DFT results

1. La2PSe (space group P4/mmm, No. 123): DFT (r2SCAN) e-ph resistivity at 300 K (I ∥ ab) 19.43 micro-ohm cm, phonon-limited electrical resistivity ρc at 300 K 19.39 micro-ohm cm, λep 0.250, electronic mean free path ℓ at 300 K 10.50 nm
2. fluorite-type cobalt disilicide, +2% biaxial strain in (001), no Poisson relaxation: DFT (r2SCAN) e-ph resistivity at 300 K (I ∥ ab) 10.24 micro-ohm cm, phonon-limited electrical resistivity ρc at 300 K 10.66 micro-ohm cm, λep 0.420, electronic mean free path ℓ at 300 K 9.790 nm; vs measured: unstrained CoSi2 (Fm-3m): resistivity = 15 μΩ cm (single crystal, 298 K, high residual resistivity from defects)